{"formula": "Mg2Rh6C", "sg": "Fm-3m, #225", "xc": "r2SCAN", "absorption cross section per unit volume of a small sphere in water from 400 to 700 nm [μm²/μm³]": 18, "absorption cross section per unit volume of a small sphere in water from 700 to 1350 nm [μm²/μm³]": 3.0}